compound, space group, system, functional, result
CuGe2As3, Imm2, "(100) surface, 4.0 Å film", r²SCAN, calculated Eg (direct) 0.562 eV
tetragonal MgZr, P4/nmm, -, vdW-DF3-opt1, N(E) within ~0.2 eV of EF 0.756 states/eV per atom; mean Fermi velocity ⟨vF⟩ 3.406 10⁵ m/s